Computed values

formula & symmetry & case & functional & result \\
\hline
In2AsP & P-4m2 & temperature: 300 & r2SCAN & lattice thermal conductivity along c at 300 K by the Boltzmann equation in r2SCAN 40.08 W/(m K) \\
IrVO$_4$ & I4$_1$md & - & r²SCAN+U & calculated band gap 0.00 eV \\